formula	symmetry	system	method	remark	result
Cu5CoPd3Pt	Pmm2	-	r²SCAN	-	density of electronic states g(E) within roughly 0.2 eV on either side of the Fermi level 0.549 states/eV per atom; spin polarisation of the electronic states near the Fermi level -20.61 %; maximum site-projected spin moment 2.109 Bohr magnetons
MgCo2	Fd-3m	-	LAK	-	density of electronic states g(E) within roughly 0.2 eV on either side of the Fermi level 0.638 states/eV per atom; spin polarisation of the electronic states near the Fermi level -48.47 %; maximum site-projected spin moment 1.902 Bohr magnetons
NbAu2Co	P4/mmm	with the lattice vectors of NbIr2Co	DFT-LDA	-	density of electronic states g(E) within roughly 0.2 eV on either side of the Fermi level 1.581 states/eV per atom; average Fermi velocity 2.072 10⁵ m/s; maximum site-projected spin moment 0.000 Bohr magnetons
Ti5Co4Al	P4/mmm	-2% biaxial strain parallel to (110)	r²SCAN	doubtful	density of electronic states g(E) within roughly 0.2 eV on either side of the Fermi level 0.668 states/eV per atom; spin polarisation of the electronic states near the Fermi level 42.30 %
AlNb2Mo	Immm	-	r²SCAN	-	density of electronic states g(E) within roughly 0.2 eV on either side of the Fermi level 0.771 states/eV per atom; average Fermi velocity 3.197 10⁵ m/s; shear modulus (VRH average) 66.47 GPa; Hill-averaged Young's modulus 177.3 GPa; ν (Hill average) 0.334; longitudinal sound speed in the polycrystalline material 5.916 km/s
HfMnC	P-62m	-	TM	-	density of electronic states g(E) within roughly 0.2 eV on either side of the Fermi level 0.469 states/eV per atom
Ba2Pd3O5	Cmmm	-	OFR2	-	density of electronic states g(E) within roughly 0.2 eV on either side of the Fermi level 0.635 states/eV per atom
CoFe3PdNi3	Imm2	-	OFR2	-	density of electronic states g(E) within roughly 0.2 eV on either side of the Fermi level 0.553 states/eV per atom; spin polarisation of the electronic states near the Fermi level -54.09 %; maximum site-projected spin moment 2.866 Bohr magnetons